First-principles data

orthorhombic U$_2$BN [Cmcm, orthorhombic] by r²SCAN → largest atomic moment 1.62 μB, magnetisation 0.00 T, size of the spin polarisation at Fermi level 0.0 %, lead of parallel spins over the best other order -7 meV per magnetic atom